DFT (LDA) gives a (0 1 0) slab of gudmundite (FeSbS) (5.8 Å slab) (remark: doubtful) an electron affinity of 4.73 eV. revPBE predicts that the point defect Ti_Cr in a sheet of chromium trichloride (CrCl₃) (1/8 substitution) has an electron affinity of 5.10 eV.